Computed values

Within HSE06@PBE, HfWO5 [Pmn21, No. 31] is found to have a calculated smallest direct gap of 2.505 eV.
Within PBEsol, Si5C4Ge [P3m1, No. 156] (at 12 gigapascals) (remark: doubtful: the cell's symmetry or starting geometry may have kept it from a lower structure) is found to have a volume of 11.1 Å³ per atom.
β-cristobalite SiO2 [I-42d, No. 122] (at 5 gigapascals) was studied in PBE, where its lowest optical phonon at the zone centre (negative if imaginary) equals 189.3 cm⁻¹ and its mean electronic relative permittivity equals 2.407. As measured, SiO2 (amorphous) at ambient pressure has an electronic permittivity of 2.15 (high-frequency dielectric constant).
Within GFN1-xTB (tight binding), 2H-WSSe [P63mc, No. 186] (remark: doubtful: it relaxed to a cell whose proportions differ from the given one's by over 8%) is found to have a lowest optical phonon at the zone centre (negative if imaginary) of 23.44 cm⁻¹.
Cd2SeTe [R3m] was studied in PBEsol, where its volume equals 31.2 Å³ per atom.
RuFe [R-3m, No. 166] was studied in PET-OMat-S (machine-learned potential) (remark: not the ground state), where its volume equals 12.9 Å³ per atom.
alpha-LiBi was studied in r2SCAN, where its density of states within about 0.2 eV of the Fermi level equals 0.308 states/eV per atom and its mean Fermi velocity equals 13.87 10⁵ m/s.
orthorhombic CaCl2 [Pnnm] was studied in GW (G0W0 from PBE), where its calculated smallest direct gap equals 8.213 eV. As measured, it has a band gap of 10.5 eV (single crystal, XPS and quantum yield).
In2PAs [P-4m2, No. 115] (biaxially strained by +0.5% in the (001) plane) was studied in PBEsol, where its volume equals 26.7 Å³ per atom.
Within PET-OMAD-S (machine-learned potential), SrCaNCl [R3m, No. 160] (biaxially strained by +3.6% in the (0001) plane) is found to have an energy relative to the unstrained cell of 19.15 meV/atom and a mean in-plane stress, positive in tension of 4.033 GPa.
Within PBE, LiPt4Au2Cd [Pmmm, No. 47] (biaxially strained by -1.2% in the (001) plane) is found to have a volume of 16.3 Å³ per atom.
AlB2-type ZrB2 [P6/mmm] was studied in r2SCAN (remark: without LO-TO splitting), where its top optical phonon equals 779 cm⁻¹.